{"compound": "germanium monosulfide", "space_group": "I4/m", "method": "r²SCAN+rVV10", "G-modulus [GPa]": 20, "Young's modulus [GPa]": 48}
{"compound": "spinel cobalt manganite", "method": "r²SCAN+U", "G-modulus [GPa]": 60, "Young's modulus [GPa]": 159}
{"compound": "Ge₃MnTiWZr₃", "space_group": "Immm", "method": "r2SCAN", "G-modulus [GPa]": 76, "Young's modulus [GPa]": 193}
{"compound": "MoPt2-type Pt₂W", "method": "r2SCAN", "G-modulus [GPa]": 149, "Young's modulus [GPa]": 386}
{"compound": "lithium-intercalated graphite (C₆Li)", "method": "r2SCAN", "G-modulus [GPa]": 126, "Young's modulus [GPa]": 300}
{"compound": "bismuth orthoborate", "space_group": "R3̄c", "method": "r2SCAN", "G-modulus [GPa]": 46, "Young's modulus [GPa]": 123}
{"compound": "Sn4W4O17", "space_group": "P1", "method": "r²SCAN+U", "G-modulus [GPa]": 44, "Young's modulus [GPa]": 109}
{"compound": "ordered Sn₀.₅Ge₀.₅S₂", "space_group": "Pban", "method": "r²SCAN+rVV10", "G-modulus [GPa]": 16, "Young's modulus [GPa]": 41}
{"compound": "F₄La₂SnSr", "space_group": "R3̄m", "method": "r2SCAN", "G-modulus [GPa]": 29, "Young's modulus [GPa]": 75}
{"compound": "AlBa₆In₅K₆P₁₂", "space_group": "P2/c", "method": "r²SCAN+rVV10", "G-modulus [GPa]": 14, "Young's modulus [GPa]": 36}
{"compound": "BrGeH₂Si₄", "space_group": "C2/m", "method": "r²SCAN+rVV10", "G-modulus [GPa]": 18, "Young's modulus [GPa]": 43}
{"compound": "Ba₄IrPb₁₂", "space_group": "Im3̄m", "method": "r2SCAN", "G-modulus [GPa]": 20, "Young's modulus [GPa]": 51}
{"compound": "Ta8Ni3Al13", "space_group": "R-3m", "method": "r2SCAN", "G-modulus [GPa]": 134, "Young's modulus [GPa]": 322}
{"compound": "BiCrO₄Pb", "space_group": "P4₂/m", "method": "r2SCAN", "G-modulus [GPa]": 18, "Young's modulus [GPa]": 49}
{"compound": "Bi₂NiSr₅", "space_group": "Pbam", "method": "r²SCAN+rVV10", "G-modulus [GPa]": 20, "Young's modulus [GPa]": 49}
{"compound": "NiRh4Ga3", "space_group": "Pmmm", "method": "r2SCAN", "G-modulus [GPa]": 88, "Young's modulus [GPa]": 232}
{"compound": "Al₂BeC₂", "space_group": "I4̄2d", "method": "PBEsol", "G-modulus [GPa]": 146, "Young's modulus [GPa]": 343}
{"compound": "Ag₂O₇Pt₂", "space_group": "Fd3̄m", "method": "r2SCAN", "G-modulus [GPa]": 83, "Young's modulus [GPa]": 216}
{"compound": "CsSn9Se12S6", "space_group": "P-3m1", "method": "r²SCAN+rVV10", "G-modulus [GPa]": 8, "Young's modulus [GPa]": 21}
{"compound": "PdRe₄Ta₂Ti₃", "space_group": "P4/mmm", "method": "r2SCAN", "G-modulus [GPa]": 109, "Young's modulus [GPa]": 284}
{"compound": "AgIr₅La₁₂O₃₆", "space_group": "P1̄", "method": "r2SCAN", "G-modulus [GPa]": 37, "Young's modulus [GPa]": 96}
{"compound": "AuVO4", "space_group": "C2/c", "method": "r2SCAN", "G-modulus [GPa]": 45, "Young's modulus [GPa]": 114}
{"compound": "PbCd4Al12S21", "space_group": "Fmm2", "method": "r2SCAN", "G-modulus [GPa]": 22, "Young's modulus [GPa]": 55}
{"compound": "Mg₃O₁₂S₂Se", "space_group": "I4₁/amd", "method": "r2SCAN", "G-modulus [GPa]": 43, "Young's modulus [GPa]": 113}
{"compound": "lanthanum orthotellurate", "space_group": "P2₁", "method": "r2SCAN", "G-modulus [GPa]": 44, "Young's modulus [GPa]": 116}
{"compound": "O₅SiW", "space_group": "C2/c", "method": "r²SCAN+rVV10", "G-modulus [GPa]": 66, "Young's modulus [GPa]": 159}
{"compound": "BaCu₂O₂", "space_group": "I4₁/amd", "method": "r²SCAN+rVV10", "G-modulus [GPa]": 23, "Young's modulus [GPa]": 64}
{"compound": "AsCa₂Ge₂Mg₂O₁₂Y", "space_group": "I4₁/acd", "method": "r2SCAN", "G-modulus [GPa]": 75, "Young's modulus [GPa]": 190}
{"compound": "millerite (nickel(II) sulfide)", "space_group": "R3m", "system": "spin polarization neglected", "method": "r2SCAN", "G-modulus [GPa]": 67.2, "Young's modulus [GPa]": 172}
{"compound": "In₂Li₂Mg₅O₉", "space_group": "Cm", "method": "r²SCAN+rVV10", "G-modulus [GPa]": 107, "Young's modulus [GPa]": 259}
{"compound": "Sc6InHf2As3S9", "space_group": "P-3m1", "method": "r2SCAN", "G-modulus [GPa]": 20, "Young's modulus [GPa]": 49}
{"compound": "BiLi₂S₄Sb", "space_group": "Pmn2₁", "method": "r²SCAN+D4", "G-modulus [GPa]": 15, "Young's modulus [GPa]": 40}